Task: estimate the HSE06 result for Zn3CdAs4P4 [P1].
Answer: calculated band gap 1.23 eV

Q: What does HSE06 give for rhombohedral LaAuGa2 [R-3m, #166] ((0001) in-plane biaxial strain of +1.5%) (remark: without LO-TO splitting)?
A: The highest zone-center phonon is 168 cm⁻¹.

Q: What does PBEsol give for B2 nickel monoaluminide [Pm-3m, #221] (-1% axial strain in the [110] direction)?
A: The lowest optical phonon at the zone centre (negative if imaginary) is 299.0 cm⁻¹.

Task: estimate the HSE06+D3(BJ) result for ScGeSe3 [R-3].
Answer: volume 23.5 Å³ per atom

Q: What does HSE06 give for hexagonal disodium disulfide (NaS) [P-6m2, #187]?
A: The calculated smallest direct gap is 2.605 eV.

Q: What does PET-OMAD-S (machine-learned potential) give for Ba2AgO2F [R-3m]?
A: The bulk modulus is 49 GPa.

Task: estimate the r²SCAN+rVV10 result for monoclinic Zr3Te4Se2 [Cm, #8].
Answer: density of states within about 0.4 eV of the Fermi level 0.215 states/eV per atom and highest zone-centre vibration of the computed cell 231.7 cm⁻¹

Task: estimate the rVV10 result for rhombohedral Tl2ZrBr6 [R-3, #148].
Answer: formation energy -1.47 eV per atom